Computed values

Task: estimate the PBE0-D3(BJ) result for gaseous [SrBr2]2.
Answer: shortest Sr-Br distance (centre to ligand) 2.759 Å, longest Sr-Br distance (centre to ligand) 3.070 Å, intrinsic atomic orbital charge on the central Sr 1.73 e, Bader charge on the central Sr 1.60 e and distance between the two central atoms 3.677 Å